Computed values

GFN1-xTB (tight binding) predicts that WMo2VS8 in Pmm2 (remark: doubtful: it relaxed to a cell whose proportions differ from the given one's by over 8%) has a bulk modulus of 51 GPa.
PET-MAD-S 1.6+D3(BJ) (machine-learned potential) gives Ru2GaP in P21 a bulk modulus of 166 GPa.
SevenNet-0 (machine-learned potential) gives Br₂ClCs₂I₃Pb₂ in Fmmm, #69 a bulk modulus of 19 GPa.
PET-MAD-S 1.6 (machine-learned potential) predicts that AgGaMg₂S₂Se₂ in Pmn2₁, #31 has a bulk modulus of 54 GPa.
DFT (PBE) gives NiRuSi₄ in P4/mmm, #123 a bulk modulus of 156 GPa.
When HfN (Fm-3m) is measured, the bulk modulus is 306 GPa (rock salt, from single-crystal elastic constants). DFT (PBE) gives rocksalt HfN in Fm3̄m, #225 a bulk modulus of 270 GPa.
MACE-MPA-0 (machine-learned potential) gives AsLi₉Sb₂ in Cmcm, #63 a bulk modulus of 33 GPa.
DFT (PBE) gives Al₃NiPt in P3m1, #156 a bulk modulus of 140 GPa.
PET-OMat-S (machine-learned potential) predicts that AlGa₃N₃P in P3m1, #156 has a bulk modulus of 128 GPa.
SevenNet-0 (machine-learned potential) predicts that AsBiP₂Pd₄Sr₂ in Amm2, #38 has a bulk modulus of 78 GPa.
PET-MAD-S 1.6 (machine-learned potential) predicts that Cd₂HgMg₂Te₆Zn in C2, #5 has a bulk modulus of 39 GPa.
DFT (PBE) predicts that N₂SiZn in P3m1, #156 has a bulk modulus of 167 GPa.
MACE-MPA-0 (machine-learned potential) predicts that AlGa₂InO₈Zn₂ in Pm, #6 has a bulk modulus of 160 GPa.
PET-MAD-S 1.6 (machine-learned potential) gives Sc₆Te₂V in P6̄2m, #189 a bulk modulus of 59 GPa.
SevenNet-0 (machine-learned potential) predicts that Al₂As₃Ga₃Sb₂ in I4̄m2, #119 has a bulk modulus of 50 GPa.
DFT (PBE) predicts that AuNb₆Pt in Pm3̄, #200 has a bulk modulus of 196 GPa.
PET-MAD-S 1.6 (machine-learned potential) predicts that PdPtS₂Se₂ in P2₁/c, #14 (remark: doubtful: it relaxed to a cell whose proportions differ from the given one's by over 8%) has a bulk modulus of 32 GPa.
SevenNet-l3i5 (machine-learned potential) predicts that Ir₃Ni in Pm3̄m, #221 has a bulk modulus of 323 GPa.
PET-OMAD-S (machine-learned potential) gives ZrMoN2 in P-6m2 a bulk modulus of 277 GPa.
DFT (PBE) gives CrHfN₃Nb in P3m1, #156 a bulk modulus of 228 GPa.
DFT (PBEsol) gives GeNNaO in Pca2₁, #29 a bulk modulus of 89 GPa.
Experimentally, O3Sc2 (Ia-3) has a bulk modulus of 154 GPa. DFT (PBE) gives O₃Sc₂ in R3̄c, #167 a bulk modulus of 174 GPa.
MACE-MPA-0 (machine-learned potential) gives AsGaIn₂P₂ in Cm, #8 a bulk modulus of 64 GPa.
PET-OMat-S (machine-learned potential) gives CuGaSSe in P3m1, #156 a bulk modulus of 62 GPa.